DFT results

GGA-PBEsol predicts that wurtzite boron nitride (at 7.5 GPa) has an elastic Debye temperature of 1930 K. Experiment gives BN (w-BN (wurtzite), P63mc) at ambient pressure a Debye temperature of 1460 K.